First-principles data

HSE06 on r2SCAN+rVV10 geometries run on tetragonal (P42/nmc) ZrO2 with Gd on 6.25% of the cation sites and compensating vacancies on 1.56% of the O sites, clamped to the polar phase's (001) plane at 0% biaxial strain, in its own lowest orientation, one quasi-random Zr30Gd2O63 cell (remark: not checked against measurements; 4f levels left out) finished: highest occupied level relative to that of the polar Pca2_1 film, aligned at the anions = -0.13 eV, ΔE_CBM vs polar Pca21 film (anion alignment) = 0.46 eV
HSE06 on r2SCAN+rVV10 geometries run on tetragonal (P42/nmc) ZrO2 with Ca on 3.12% of the cation sites and compensating vacancies on 1.56% of the O sites, clamped to the polar phase's (001) plane at +1% biaxial strain, in its own lowest orientation, one quasi-random Zr31CaO63 cell (remark: not checked against measurements) finished: highest occupied level relative to that of the polar Pca2_1 film, aligned at the anions = -0.10 eV, ΔE_CBM vs polar Pca21 film (anion alignment) = 0.32 eV